K2NiBr2Cl4 (I4/mmm, #139) by r2SCAN+U+rVV10 -> number of electrons in occupied 3p states per Cl atom 5.5, occupied Cl 3p band centre relative to the VBM -2.18 eV
RbPbBiBr6 (P-31c, #163) by r2SCAN+rVV10 -> number of electrons in occupied 4p states per Rb atom 6.0, occupied Rb 4p band centre relative to the VBM -9.25 eV, number of electrons in occupied 6s states per Pb atom 2.0, occupied Pb 6s band centre relative to the VBM -6.06 eV, number of electrons in occupied 6p states per Pb atom 1.3, number of electrons in occupied 6s states per Bi atom 2.0
MgS (magnesium sulfide) (P63mc, #186) by r2SCAN meta-GGA -> number of electrons in occupied 3p states per S atom 5.5, occupied S 3p band centre relative to the VBM -1.27 eV
YMg14Cu (P-6m2, #187) by r2SCAN meta-GGA -> number of electrons in occupied 4d states per Y atom 3.2, centroid of the occupied Y 4d PDOS (E_F = 0) -1.13 eV, number of electrons in occupied 3d states per Cu atom 9.9, centroid of the occupied Cu 3d PDOS (E_F = 0) -2.71 eV
Ag2PtI6 (P-31m, #162) by r2SCAN+rVV10 -> number of electrons in occupied 4d states per Ag atom 9.9, occupied Ag 4d band centre relative to the VBM -2.87 eV, number of electrons in occupied 5d states per Pt atom 8.5, occupied Pt 5d band centre relative to the VBM -4.17 eV, number of electrons in occupied 5p states per I atom 5.2, occupied I 5p band centre relative to the VBM -2.48 eV
Cu(C2SO4F3)2·4H2O (P-1, #2) by r2SCAN+U+rVV10 -> number of electrons in occupied 3p states per S atom 1.5, occupied S 3p band centre relative to the VBM -6.90 eV, number of electrons in occupied 2p states per O atom 4.8, occupied O 2p band centre relative to the VBM -3.52 eV, number of electrons in occupied 2p states per F atom 5.2, occupied F 2p band centre relative to the VBM -5.66 eV
Dy3Ir3Ga8 (Immm, #71) by r2SCAN meta-GGA -> number of electrons in occupied 5d states per Dy atom 2.1, centroid of the occupied Dy 5d PDOS (E_F = 0) -2.79 eV, number of electrons in occupied 5d states per Ir atom 8.0, centroid of the occupied Ir 5d PDOS (E_F = 0) -2.92 eV, number of electrons in occupied 4s states per Ga atom 1.0, centroid of the occupied Ga 4s PDOS (E_F = 0) -7.09 eV
Pd2PtSe6 (C2/m) by r2SCAN+rVV10 -> number of electrons in occupied 4d states per Pd atom 8.7, centroid of the occupied Pd 4d PDOS (E_F = 0) -4.26 eV, number of electrons in occupied 5d states per Pt atom 8.4, centroid of the occupied Pt 5d PDOS (E_F = 0) -4.32 eV, number of electrons in occupied 4p states per Se atom 4.3, centroid of the occupied Se 4p PDOS (E_F = 0) -3.42 eV